Simulation summary

Q: What does hybrid DFT (HSE06) give for iron(II) niobate (FeNb2O6) [Pbcn, no. 60]?
A: The electronic permittivity is 5.65, the refractive index is 2.38, the birefringence is 0.466, the reflectance below the gap is 0.166 and the electronic polarisability is 15.1 Å³ per formula unit.

Task: estimate the r2SCAN+U and HSE06 result for triplite-type Co2(PO4)F [C2/c, no. 15] (remark: has imaginary modes).
Answer: electronic permittivity 2.98, refractive index 1.73, birefringence 0.020, reflectance below the gap 0.071, electronic polarisability 8.47 Å³ per formula unit and highest polar longitudinal frequency 1150 cm-1

Task: estimate the r2SCAN and r2SCAN+rVV10 result for Bi2GeSe4 [R3m, no. 160].
Answer: electronic permittivity 21.1, ionic permittivity 30.0, refractive index 4.59, birefringence 0.708, reflectance below the gap 0.413 and electronic polarisability 39.7 Å³ per formula unit

Task: estimate the r2SCAN and HSE06 result for V4O5(AsO4)2 [P1, no. 1].
Answer: electronic permittivity 4.71, ionic permittivity 7.35, refractive index 2.17, birefringence 0.179, reflectance below the gap 0.136 and electronic polarisability 27.6 Å³ per formula unit

Q: What does hybrid DFT (HSE06) give for SrCrVO5 [C2/c, no. 15]?
A: The electronic permittivity is 4.23, the refractive index is 2.06, the birefringence is 0.137, the reflectance below the gap is 0.119 and the electronic polarisability is 12.7 Å³ per formula unit.

Q: What does DFT (r2SCAN) give for strontium hexagallate magnetoplumbite (remark: has imaginary modes)?
A: The electronic permittivity is 3.88, the refractive index is 1.97, the birefringence is 0.019, the reflectance below the gap is 0.107, the electronic polarisability is 38.8 Å³ per formula unit and the highest polar longitudinal frequency is 752 cm-1.

Task: estimate the hybrid DFT (HSE06) result for γ-PdCl2 [P21/c].
Answer: electronic permittivity 4.86, refractive index 2.20, birefringence 0.636, reflectance below the gap 0.141 and electronic polarisability 8.73 Å³ per formula unit
In the lab, it shows a refractive index of 2.04 (monoclinic, at 589 nm, middle principal value).

Task: estimate the r2SCAN+U and HSE06 result for Cs2MnP2O7 [Pnma, no. 62].
Answer: electronic permittivity 2.43, ionic permittivity 3.91, refractive index 1.56, birefringence 0.015, reflectance below the gap 0.048 and electronic polarisability 16.9 Å³ per formula unit

Task: estimate the hybrid DFT (HSE06) result for Cs3Ti2Br9 [Cmc2_1, no. 36].
Answer: electronic permittivity 3.42, refractive index 1.85, birefringence 0.087, reflectance below the gap 0.089 and electronic polarisability 49.6 Å³ per formula unit

Task: estimate the hybrid DFT (HSE06) result for NdMnPO [P4/nmm, no. 129].
Answer: electronic permittivity 7.75, refractive index 2.78, birefringence 0.448, reflectance below the gap 0.222 and electronic polarisability 11.6 Å³ per formula unit

Task: estimate the DFT (r2SCAN) result for yttrium hafnate pyrochlore.
Answer: electronic permittivity 4.20, ionic permittivity 31.7, refractive index 2.05, birefringence 0.000, reflectance below the gap 0.118 and electronic polarisability 17.6 Å³ per formula unit

Task: estimate the DFT (r2SCAN) result for Bi6TeO12 [R-3, no. 148].
Answer: electronic permittivity 5.47, ionic permittivity 20.4, refractive index 2.34, birefringence 0.124, reflectance below the gap 0.161 and electronic polarisability 42.5 Å³ per formula unit